DFT results

SiH2(NEt2)2 adsorbed on hydroxylated monoclinic HfO2(-111), with 2.3 terminal OH, 2.3 bridging OH and 2.3 H2O per nm², adsorbed as the whole molecule, 0.57 per square nanometre by HSE06-D3//r2SCAN+rVV10 (remark: not checked against measurements) → E_ads (negative for stable adsorption) -1.22 eV
ZrBr4 adsorbed on Si-terminated ZrSi2(021) (axes c < a < b) by r2SCAN+rVV10//rev-vdW-DF2 (remark: the same calculation in rev-vdW-DF2 missed its lab check) → adsorption energy (negative values indicate binding) -1.73 eV, formation energy relative to Zr(s), HBr(g) and H₂(g) -7.65 eV
NiCp2 adsorbed on β-Si3N4(0001) with 6.0 NH2 and 6.0 NH per nm², adsorbed as the whole molecule, 0.67 per square nanometre by RPBE-D3//r2SCAN+rVV10 (remark: not checked against measurements) → E_ads (negative for stable adsorption) -0.52 eV
Al(CH3CH(CH2)CH3)3 adsorbed on Al/Sc-terminated Al3Sc(111) by r2SCAN+rVV10//rev-vdW-DF2 (remark: the same calculation in rev-vdW-DF2 missed its lab check) → adsorption energy (negative values indicate binding) -1.59 eV, formation energy relative to Al(s), CH₄(g) and H₂(g) 7.18 eV
atomic Cl adsorbed on Al-terminated θ-CuAl2(001) precovered with 9.6 Cl per nm², 1.46 nm² cell by r2SCAN+rVV10//rev-vdW-DF2 (remark: the same calculation in rev-vdW-DF2 missed its lab check on clean surfaces; the surface itself rearranges; an adsorbed state may be short-lived; the layer has a lower arrangement that the search missed; may include a further rebuilding of the surface) → adsorption energy (negative values indicate binding) -3.49 eV, adsorption energy difference from the bare surface (positive if weaker) 0.42 eV
SiH₃OC(CH₃)(CHC(CH₃)(O)) on Rh(211) by rev-vdW-DF2 (remark: this method missed its lab check; a lower, chelated state may have been missed) → adsorption energy (negative values indicate binding) -2.39 eV, ΔE_form (ref. CH₄(g), H₂O(g), SiH₄(g), H₂(g)) 2.76 eV
EtOH adsorbed on bare rutile SnO2(110), adsorbed as the whole molecule, 0.78 per square nanometre by RPBE-D3//r2SCAN+rVV10 (remark: depends on the slab's thickness) → E_ads (negative for stable adsorption) -1.52 eV
SOCl₂ on an initially clean (010) face of NiSi, orthorhombic Pnma cell, shortest axis b, adsorbed as the whole molecule, 0.89 per square nanometre by rev-vdW-DF2 (remark: not checked against measurements; may include a relaxation of the slab itself; the thin slab distorts; the surface is metastable, as it has a lower form; at best metastable, as a reacted form is lower in r2SCAN+rVV10) → E_ads (negative for stable adsorption) -3.43 eV
NO on a Si(100)-(2×1) slab whose dimer atoms each carry one F, adsorbed as the whole molecule, 0.85 per square nanometre by rev-vdW-DF2//r2SCAN+rVV10 (remark: not checked against measurements; at best metastable, as a reacted form is lower in r2SCAN+rVV10) → E_ads (negative for stable adsorption) -0.26 eV
Ti(OEt)4 adsorbed on α-cristobalite SiO2(101) with 4.9 single silanols per nm², adsorbed as the whole molecule, 0.61 per square nanometre by r2SCAN+rVV10 (remark: this method missed its lab check; counts from the monomer, though the vapour can be largely dimers) → E_ads (negative for stable adsorption) -1.42 eV
Hacac on Cu(111), Hacac: acetylacetone (enol) by r2SCAN+rVV10//rev-vdW-DF2 (remark: the same calculation in rev-vdW-DF2 missed its lab check) → adsorption energy (negative values indicate binding) -0.81 eV, formation energy w.r.t. CH₄(g) + H₂O(g) + H₂(g) 5.21 eV
SiMe3F adsorbed on bare NiAl(110), coverage 1.08 per nm², intact by vdW-DF2 (remark: the same calculation in r2SCAN+rVV10 missed its lab check) → E_ads (negative for stable adsorption) -0.36 eV
SiMe3(NMe2) adsorbed on hydroxylated bixbyite Y2O3(111), with 3.1 bridging OH per nm², adsorbed as the whole molecule, 0.52 per square nanometre by r2SCAN+rVV10 (remark: not checked against measurements) → E_ads (negative for stable adsorption) -0.95 eV
H2O adsorbed on chlorinated rutile TiO2(110), with 2.6 terminal Cl and 2.6 bridging Cl per nm², coverage 0.87 per nm², intact by ωB97M-V//r2SCAN+rVV10 (remark: not checked against measurements; depends on the slab's thickness) → E_ads (negative for stable adsorption) -1.32 eV
BuSH adsorbed on bare Co(0001), adsorbed as the whole molecule, 1.19 per square nanometre by r2SCAN+rVV10 (remark: this method missed its lab check; at best metastable, as a reacted form is lower in r2SCAN+rVV10) → E_ads (negative for stable adsorption) -1.60 eV
cyclic C(CH₂CH₃)CH₂CH₂CH₂CH₂CH adsorbed on the Ru(101̄5) surface by RPBE//rev-vdW-DF2 (remark: the same calculation in rev-vdW-DF2 missed its lab check) → adsorption energy (negative values indicate binding) -0.34 eV, ΔEf [CH₄(g)/H₂(g) reference] 7.16 eV
H₂S on GaN(101̄0) where each outermost Ga holds one OH and each outermost N holds one H, adsorbed as the whole molecule, 1.01 per square nanometre by r2SCAN+rVV10 (remark: not checked against measurements) → E_ads (negative for stable adsorption) -0.44 eV
TiCp(NMe2)3 adsorbed on hydroxylated α-Al2O3(0001), with 15.3 bridging OH per nm², coverage 0.73 per nm², intact by RPBE-D3//r2SCAN+rVV10 (remark: not checked against measurements) → E_ads (negative for stable adsorption) -1.06 eV
Al(C₂H₅)I₂ adspecies on the Al termination of Al₃Ti(110) by rev-vdW-DF2 (remark: this method missed its lab check) → adsorption energy (negative values indicate binding) -2.07 eV, formation energy (reference phases: Al(s), CH₄(g), HI(g), H₂(g)) -2.61 eV
H2O adsorbed on a free monolayer of MoS2, coverage 0.72 per nm², intact by rev-vdW-DF2//r2SCAN+rVV10 (remark: not checked against measurements) → E_ads (negative for stable adsorption) -0.13 eV
NEt3 adsorbed on bare Cu2O(111), coverage 0.81 per nm², intact by ωB97M-V//r2SCAN+rVV10 → E_ads (negative for stable adsorption) -1.93 eV
MeOH adsorbed on bare monoclinic ZrO2(-111), coverage 0.75 per nm², intact by ωB97M-V//r2SCAN+rVV10 → E_ads (negative for stable adsorption) -1.43 eV
OH on TiN(111) terminated by a complete O layer in the following N positions, with H on one third of the O, adsorbed as the whole molecule, 1.08 per square nanometre by r2SCAN+rVV10 (remark: not checked against measurements; an idealized termination; at best metastable, as a reacted form is lower in r2SCAN+rVV10; a bond of the surface opens) → E_ads (negative for stable adsorption) -3.04 eV
benzotriazole adsorbed on bare C54-TiSi2(001), adsorbed as the whole molecule, 0.64 per square nanometre by optB88-vdW (remark: not checked against measurements; the thin slab distorts; the surface is metastable, as it has a lower form) → E_ads (negative for stable adsorption) -2.28 eV
CF3COOH adsorbed on diamond(100)-(2×1), with one H on each dimer atom, coverage 0.99 per nm², intact by HSE06-D3//r2SCAN+rVV10 (remark: not checked against measurements) → E_ads (negative for stable adsorption) -0.27 eV
SF₆ adsorbed on bare bixbyite-structured In₂O₃(111), adsorbed as the whole molecule, 0.56 per square nanometre by r2SCAN+rVV10 (remark: not checked against measurements) → E_ads (negative for stable adsorption) -0.44 eV
SiH₂Cl₂(ads) on HfSi(210) (Si-term., b < c < a) by r2SCAN+rVV10//rev-vdW-DF2 (remark: the same calculation in rev-vdW-DF2 missed its lab check) → adsorption energy (negative values indicate binding) -1.76 eV, formation energy w.r.t. HCl(g) + SiH₄(g) + H₂(g) -3.43 eV
tmeda adsorbed on Si-terminated CoSi2(111) precovered with 16.1 Si per nm², 1.12 nm² cell, tmeda: tetramethylethylenediamine by optB88-vdW//rev-vdW-DF2 (remark: the same calculation in rev-vdW-DF2 missed its lab check on clean surfaces) → adsorption energy (negative values indicate binding) -1.21 eV, adsorption energy difference from the bare surface (positive if weaker) 0.49 eV
adsorbed SiH₄ on the distorted bare c-TaN(100) surface, adsorbed as the whole molecule, 0.65 per square nanometre by RPA@PBEsol//r2SCAN+rVV10 (remark: not checked against measurements; distant slab atoms move, so it may depend on the cell's size; the thin slab distorts; the surface is metastable, as it has a lower form; at best metastable, as a reacted form is lower in r2SCAN+rVV10) → E_ads (negative for stable adsorption) -0.83 eV
O₃ on bare, buckled-dimer Si₀.₅Ge₀.₅(100) with p(2×2) periodicity, adsorbed as the whole molecule, 0.82 per square nanometre by ωB97M-V//r2SCAN+rVV10 (remark: the same calculation in r2SCAN+rVV10 missed its lab check; one random arrangement of the alloy; at best metastable, as a reacted form is lower in r2SCAN+rVV10) → E_ads (negative for stable adsorption) -4.84 eV
H2 adsorbed on Ir(111) precovered with 5.8 CO per nm², 1.03 nm² cell by optB88-vdW//rev-vdW-DF2 (remark: the same calculation in rev-vdW-DF2 missed its lab check on clean surfaces) → adsorption energy (negative values indicate binding) -0.11 eV, adsorption energy difference from the bare surface (positive if weaker) -0.05 eV
AlHCl₂ adsorbate on W(110) by optB88-vdW//rev-vdW-DF2 (remark: the same calculation in rev-vdW-DF2 missed its lab check) → adsorption energy (negative values indicate binding) -2.87 eV, formation energy relative to Al(s), HCl(g) and H₂(g) -4.78 eV